{"formula": "Zr₂CoH₅", "sg": "P4/ncc, No. 130", "xc": "DFT-r2SCAN", "magnitude of the Co quadrupole coupling constant [MHz]": 0.897, "highest pure quadrupole resonance frequency of cobalt [MHz]": 0.192}